DFT results

We ran MACE-MPA-0+D3(BJ) (machine-learned potential) on the neutral V(Ta) defect in ferroelectric lithium metatantalate (space group R3c) (40-atom supercell, referenced to the pure elements) and found that its defect formation energy is 18.0 eV.

We ran SevenNet-0 (machine-learned potential) on the neutral v(S) defect (next to 2 V and 1 W) in a sheet of VWS4 (36-atom supercell, referenced to the pure elements) and found that its defect formation energy is 2.3 eV.

We ran MACE-MPA-0 (machine-learned potential) on a neutral Sn vacancy in CdSnPAs (space group R3m) (28-atom cell, from the pure elements) and found that its defect formation energy is 1.2 eV.

When the neutral V(Te) defect (next to 3 As) in Ge2As2Te5 (space group P-3m1) (36-atom supercell, referenced to the pure elements) is calculated with rVV10, the defect formation energy is 1.6 eV.

When the neutral W(Si) defect (next to 4 Ge, 4 Mo, 1 Si and 1 W) in MoWGeSi3 (space group P4mm) (24-atom supercell, referenced to the pure elements) is calculated with r2SCAN (remark: doubtful: it includes the strain energy of another functional's geometry), the defect formation energy is 4.0 eV.

We ran PET-OMat-S+D3(BJ) (machine-learned potential) on the neutral Li(i) defect in Al2PAs (space group R3m) (28-atom supercell, referenced to the pure elements) and found that its defect formation energy is -0.4 eV.

When the neutral Cu(W) defect in CuCo3WTa (space group R3m) (24-atom supercell, referenced to the pure elements) is calculated with LDA, the defect formation energy is 0.1 eV.

When the neutral V(Pd) defect in PdAg3 (space group Pm-3m) (Ag-rich environment, 32 atoms per supercell) is calculated with PBE, the defect formation energy is 0.8 eV.

When the neutral V(Ge) defect in Co4GeSi3 (space group R3) (32-atom supercell, referenced to the pure elements) is calculated with PBE (remark: doubtful: it includes the strain energy of another functional's geometry), the defect formation energy is 1.4 eV.

When the neutral In(Sb) defect in indium(III) antimonide (space group P3m1) (In-rich environment, 36 atoms per supercell) is calculated with PBE+D3(BJ) (remark: doubtful: it includes the strain energy of another functional's geometry), the defect formation energy is 1.3 eV.

When a neutral In-on-Ga antisite (site 1 of 4) in InGaN2 (space group P3m1) (48-atom cell, from the pure elements) is calculated with PBE+D3(BJ) (remark: doubtful: it includes the strain energy of another functional's geometry), the defect formation energy is 1.1 eV.

We ran PBEsol on the neutral V(As) defect (next to 3 Al and 1 Ga) in Al2GaAs3 (space group P3m1) (24-atom supercell, referenced to the pure elements) and found that its defect formation energy is 3.6 eV.

We ran PBE on a neutral C vacancy in CSi7 (space group P-4m2) (32-atom cell, C-rich) (remark: doubtful: it includes the strain energy of another functional's geometry) and found that its defect formation energy is 0.6 eV.

We ran MACE-MPA-0 (machine-learned potential) on the neutral Sc(Al) defect in AlSc3N4 (space group I4/mmm) (32-atom supercell, referenced to the pure elements) and found that its defect formation energy is -2.1 eV.

When the neutral Co(Si) defect in fluorite-type cobalt disilicide (space group Fm-3m) (Si-rich environment, 48 atoms per supercell) is calculated with SevenNet-l3i5 (machine-learned potential), the defect formation energy is 2.6 eV.

When the neutral Hf(i) defect in Hf2S3Se (space group P3m1) (24-atom supercell, referenced to the pure elements) is calculated with PBE (remark: doubtful: it includes the strain energy of another functional's geometry), the defect formation energy is -1.2 eV.